Compound & Space group & Method & Result \\
\hline
Zn$_2$GaAl$_3$ & P6$_3$/mmc, #194 & optB86b-vdW & density 4.82 g/cm³; energy above competing phases 20 meV/atom; states at Fermi level 0.32 per eV per atom \\
Ba6WO6F6 & R-3 & r2SCAN meta-GGA & density 5.62 g/cm³; energy above competing phases 84 meV/atom; cohesive energy 5.68 eV/atom \\
SnAs & P63/mmc & r2SCAN+rVV10 & density 5.49 g/cm³; energy above competing phases 35 meV/atom; cohesive energy 3.32 eV/atom \\
Li2CuAl & F-43m & GGA-PBEsol & density 3.24 g/cm³; states at Fermi level 0.33 per eV per atom \\
Mg$_2$Sc$_3$AlS$_8$ & R-3m, #166 & r2SCAN meta-GGA & density 2.64 g/cm³; energy above competing phases 27 meV/atom; cohesive energy 4.92 eV/atom \\
Ni$_{15}$Zn$_4$As & P4/mmm, #123 & r2SCAN meta-GGA & density 9.14 g/cm³; energy above competing phases 21 meV/atom; cohesive energy 4.05 eV/atom; states at Fermi level 0.62 per eV per atom \\
Ta$_2$Mo$_2$O$_{11}$ & C2/m, #12 & r2SCAN meta-GGA & density 6.07 g/cm³; energy above competing phases 41 meV/atom; cohesive energy 6.41 eV/atom \\
LiMn$_2$Te$_3$ & P6$_3$22, #182 & r2SCAN meta-GGA & density 5.76 g/cm³; energy above competing phases 57 meV/atom; cohesive energy 3.12 eV/atom; states at Fermi level 0.32 per eV per atom \\
Sn$_3$Ge$_4$Si & P-43m, #215 & r2SCAN+rVV10 & density 5.31 g/cm³; energy above competing phases 56 meV/atom; cohesive energy 3.88 eV/atom \\
Sn$_2$GeRuS$_4$ & Cc, #9 & r2SCAN meta-GGA & density 5.16 g/cm³; cohesive energy 3.93 eV/atom \\
W$_8$Se$_9$S$_{16}$ & P-3, #147 & r2SCAN+rVV10 & density 6.62 g/cm³; energy above competing phases 59 meV/atom; cohesive energy 4.87 eV/atom \\
Pd6AuSb & Fm-3m & r2SCAN meta-GGA & density 12.55 g/cm³; energy above competing phases 0 meV/atom; cohesive energy 4.09 eV/atom; states at Fermi level 0.60 per eV per atom \\
Al$_3$BC & P3m1, #156 & r2SCAN meta-GGA & density 2.80 g/cm³; energy above competing phases 263 meV/atom; cohesive energy 4.85 eV/atom; states at Fermi level 0.07 per eV per atom \\
Ti$_2$TaVC$_4$ & I-4m2, #119 & r2SCAN meta-GGA & density 7.71 g/cm³; energy above competing phases 48 meV/atom; cohesive energy 7.37 eV/atom; states at Fermi level 0.30 per eV per atom \\
Mn$_2$SnTe$_4$ & Pnma, #62 & r2SCAN+rVV10 & density 5.78 g/cm³; energy above competing phases 55 meV/atom; cohesive energy 3.28 eV/atom \\
AcPdGe$_3$ & I4mm, #107 & GGA-PBEsol & density 8.90 g/cm³; energy above competing phases -60 meV/atom; states at Fermi level 0.23 per eV per atom \\